First-principles data

Calculations on CdSr2Ca2O5 in Cm with MS0 (remark: doubtful: it includes the strain energy of another functional's geometry) yield a mixing energy relative to CdSr4O5 and CdCa4O5 in the C2/m structure of 18.11 meV per atom.